DFT results

A C–F defect pair (C<sub>i</sub>–F<sub>i</sub>) in diamond cubic Si (net spin 1 μB at charge 0 and 0 μB at charge -1) was studied in HSE06 (remark: from an extrapolated curve; such barriers missed their lab check, and real ones can be far lower), where its ΔE<sub>b</sub> for hole capture, q = -1 (classical, from potential energy curves along the configuration coordinate) equals 1.39 eV.
Within harmonic transition-state theory on rev-vdW-DF2, the reaction CH3CH(CH3)OH* → CH3CH(CH2)OH* + H* on Ir(111) precovered with 3.1 acac per nm² (1.61 nm² cell, acac: acetylacetonate) (remark: this method missed its lab check on clean surfaces' barriers; the layer has a lower arrangement that the search missed; the layer rearranges into a higher form than its reference, and a lower one may exist; the search may have missed a lower arrangement of the layer; may be too fast, as any rise to the separated fragments isn't counted) is found to have a base-10 logarithm of the forward reaction rate constant in s⁻¹ at 200 °C of -1.2, a base-10 logarithm of the forward reaction rate constant in s⁻¹ at 300 °C of 1.1, a base-10 logarithm of the forward reaction rate constant in s⁻¹ at 400 °C of 2.7 and a log10 of the reactive sticking coefficient at 300 °C, neglecting site blocking by the layer of -12.8.
A H–O defect pair (H<sub>i</sub>–O<sub>i</sub>) in zinc-blende Si<sub>0.5</sub>Ge<sub>0.5</sub> (an ordered alloy, net spin 1 μB at charge 0 and 0 μB at charge -1) was studied in DD-r²SCAN (remark: one charge is never the lowest (negative U); such values missed their lab check), where its effective phonon energy at charge 0, 0/-1 configuration coordinate equals 16 meV, its Franck–Condon relaxation energy in charge state -1 after a vertical transition from charge state 0 equals 0.48 eV, its Huang–Rhys factor for lattice relaxation after the charge-state change 0 → -1, evaluated in charge state -1 equals 20 and its effective phonon energy at charge -1, 0/-1 configuration coordinate equals 24 meV.
A Ga atom (bonded to 4 O; 3.46 Å from the defect) at an O vacancy (charge 0; the missing O was bonded to 2 Ga and 1 Zn; nearest metals Ga at 1.5 Å, Ga at 1.7 Å, Ga at 3.5 Å, Ga at 3.6 Å and Zn at 3.6 Å) in a-GaZnO (Ga:Zn = 1:1) was studied in LAK on r²SCAN geometries (remark: such values missed their lab check; a learned potential made the glass; includes a lasting rearrangement of the glass), where its gallium-71 quadrupolar coupling C_Q equals -21.9 MHz.
C at the O position in argutite (GeO<sub>2</sub>) (charge -1, 1 unpaired electron, no free-carrier scattering, 1e20 defects/cm³, 300 K, relaxation-time approximation) was studied in HSE06 (partly with r²SCAN force constants) + T-matrix and Boltzmann transport (remark: the same calculation in r2SCAN missed its lab check on dopants that give free carriers; the defect's scattering is probably a little low; leaves out scattering by the defect's spin or reorientation), where its frequency up to which the spectral thermal conductivity integrates to 50% of κ<sub>lat</sub> equals 3.9 THz and its phonon mean free path at 50% cumulative thermal conductivity equals 73 nm.
Within r2SCAN, an In atom (with a share of the trapped electrons; neighbours O at 2.13, 2.13 and 2.18 Å; nearest metal Ga at 2.60 Å; 2.73 Å from the defect) at interstitial H (charge -1; as a hydroxyl; nearest metals In at 2.7 Å, In at 2.7 Å, In at 2.7 Å, In at 2.8 Å and Ga at 3.1 Å) in amorphous In-Ga-Zn oxide (In:Ga:Zn = 3:1:1) (remark: such values missed their lab check, which had only other elements; a learned potential made the glass; metals trap two of the electrons, and in HSE06 such forms are almost never as stable as charge +1; includes a lasting rearrangement of the glass) is found to have a quadrupole coupling constant C_Q of ¹¹⁵In of -416 MHz and a η<sub>Q</sub> of 0.25.
Within optB88-vdW//rev-vdW-DF2, the reaction Hf(cyclo[CCHCHCHCH])Cp(NH)Cl* → Hf(cyclo[CCHCHCHCH])Cp(NH)* + Cl* on Hf/N-terminated HfN(100) (remark: the same calculation in rev-vdW-DF2 missed its lab check) is found to have a forward barrier E<sub>a</sub>,fwd, referenced to the adsorbed reactant of 0.96 eV.
Within RPBE + transition-state theory with a kT/h prefactor, a Si DB backed by three O atoms near the Si<sub>0.75</sub>Ge<sub>0.25</sub>(110)/SiO<sub>2</sub> interface, Si<sub>0.75</sub>Ge<sub>0.25</sub> strained to Si (4.3 Å into the amorphous SiO2 from interface 2, total charge 0, reaction: Si• + H2S → Si-SH + H) (remark: one path at one site in one model; the bonds that change differ from those named; an end point may not be fully relaxed; may include a change elsewhere in the stack; only one step of a longer route, starting from an intermediate; not checked against measurements) is found to have a log10 of the ZPE-corrected reverse rate constant in s⁻¹ at 125 °C of 9.4 and a log10 of the ZPE-corrected reverse rate constant in s⁻¹ at 400 °C of 11.1.
Within PBEsol ΔSCF on r²SCAN+rVV10 geometries, a surface Hf atom (bonded to 6 O, and to N of the adsorbate; 1.5 Å below the adsorbate-free surface's top heavy atom) beside the adsorbed product of the step O-H* + Ta(NMe2)5 → O-Ta(NMe2)4* + HNMe2 on hydroxylated monoclinic HfO<sub>2</sub>(-111) surface (2.3 terminal OH/nm², 2.3 bridging OH/nm²) (coverage 0.76 per nm²) (remark: its lab check passed, but had no case like this; its calibration, in a metal, may not carry over; the product may have lower forms; less sure for a transition metal in a compound) is found to have a Hf 4f7/2 binding energy (referenced to the vacuum level of the adsorbate-free surface, calibrated to one measured line) of 20.97 eV.
Within r²SCAN+rVV10, the band of the symmetric C-H stretch of CH3 bonded to O (2 modes per cell) at the reacting site after the step N-H* + Si(nPr)(OMe)3 → N-Si(nPr)(OMe)2* + MeOH on NH<sub>2</sub>/NH-terminated β-Si<sub>3</sub>N<sub>4</sub>(0001) (6.0 NH<sub>2</sub> nm⁻², 6.0 NH nm⁻²) (1.5 nm² cell) (remark: the product may have lower forms) is found to have a d<sub>avg</sub> of the bonds involved in the stretching mode of 1.096 Å and a longitudinal Cartesian force constant between the bonded atoms of 28.9 eV/Å².
[Rh(SO<sub>4</sub>)(H<sub>2</sub>O)<sub>5</sub>]+ in aqueous media (octahedral, singlet, ligand bound by 1 sulfuryl O; ligand, in any protonation state: sulfate) was studied in ωB97M-V/SMD//B3LYP-D4 with no outer waters, where its highest occupied MO energy equals -10.406 eV, its LUMO energy (may be a diffuse state) equals -0.369 eV, its continuum solvation energy equals -544.9 kJ/mol and its μ (center-of-mass origin) equals 26.26 D.
Within LAK with a full core hole on r²SCAN geometries, an O atom (neighbours Ga at 1.89 Å (which has 4 O), Ga at 1.93 Å (4 O), Ga at 2.07 Å (4 O); 3.15 Å from the defect) at an O vacancy (charge +2; the missing O was bonded to 2 Ga and 2 Zn; nearest metals Ga at 2.2 Å, Ga at 2.4 Å, Zn at 2.5 Å, Zn at 2.8 Å and Ga at 3.4 Å) in amorphous Ga-Zn oxide (Ga:Zn = 5:1) (remark: such values missed their lab check; a learned potential made the glass) is found to have an O K-edge absorption onset shift relative to the same atom without the defect of -0.06 eV and a centre-of-gravity shift of the O K-edge absorption spectrum with respect to the same atom in the defect-free cell of 0.13 eV.